| formula | symmetry | case | theory | calculated bandgap energy [eV] | experiment |
|---|---|---|---|---|---|
| ZrRhCuIn | F-43m | - | MS-PBEl | 0.00 | - |
| NdTe$_3$ | Cmcm | - | LDA+U+SOC | 0.00 | - |
| ZrTiSi$_4$ | Pmma | (1 1 0) facet, film 7.6 angstroms in thickness | TM | 0.00 | - |
| YGa2ScN4 | Pmm2 | - | HSE06 | 2.47 | - |
| Fe$_2$Pd$_8$Sb | C2/m | - | HSE03 | 0.00 | - |
| Cr$_3$W$_3$Os$_2$S$_8$ | P1 | - | r2SCAN | 0.00 | - |
| MgLa$_2$O$_4$ | Cmce | (1 1 0) facet, film 12.5 angstroms in thickness | HSE06 | 4.39 | - |
| InAlTe$_2$ | R3m | (11$\bar{2}$0) facet, film 10.1 angstroms in thickness | HSE06 | 0.67 | - |
| Cd$_3$Hg$_2$S$_4$Se | I$\bar{4}$m2 | (1 0 0) facet, film 6.3 angstroms in thickness | HISS | 2.17 | - |
| Sr$_4$ZnCdGe$_4$O$_2$S$_{12}$ | P$\bar{4}$ | - | vdW-DF3-opt2 | 2.28 | - |
| TiTa6Nb2 | P-3m1 | (0001) surface, 17.0 Å film | HSEsol | 0.00 | - |
| AuCu3Al2 | I41/amd | (001) surface, 5.7 Å film | HSE12s | 0.00 | - |
| Ti$_3$VMn$_4$ | P4/mmm | - | vdW-DF3-opt2 | 0.00 | - |
| In$_2$BiSb$_3$ | P$\bar{6}$m2 | - | PBEsol | 0.00 | - |
| CaMgSbI | R$\bar{3}$m | freestanding sheet, 1L nanosheet | r2SCAN+D3(BJ)-ATM+SOC | 1.70 | - |
| K$_4$CdP$_2$ | R$\bar{3}$m | - | SCAN+rVV10 | 1.15 | - |
| Zr$_5$In$_3$ | Fmmm | (1 1 0) facet, film 7.6 angstroms in thickness | HSE06 | 0.00 | - |
| TaWO$_4$ | Pmn2$_1$ | (1 0 0) facet, film 8.3 angstroms in thickness | r2SCAN | 0.00 | - |
| Ba$_2$CdAsBi | Cmc2$_1$ | (1 0 0) facet, film 9.4 angstroms in thickness | BLYP | 0.32 | - |
| Ba2Pt6AlP | R-3m | (11-20) surface, 9.8 Å film | r2SCAN | 0.00 | - |
| CuTa$_2$O$_6$ | Imm2 | (1 0 0) facet, film 11.3 angstroms in thickness | HSE06 | 2.93 | bulk CuTa2O6 (phase not stated): band gap 2.4 eV |
| TiTaAl | - | slab model of the (10$\bar{1}$0) surface, approximately 8 Å thick | HSE06 | 0.00 | - |
| Zr$_2$PtGe | - | slab model of the (010) surface, roughly 8 angstroms thick, using the ordered phase's crystallographic axes | HSE06 | 0.00 | - |
| LaPtGa$_2$ | - | slab model of the (001) surface, ≈9-Å-thick layer with the outermost Ga substituted by In, indices in the ordered crystal's lattice basis | HISS | 0.00 | - |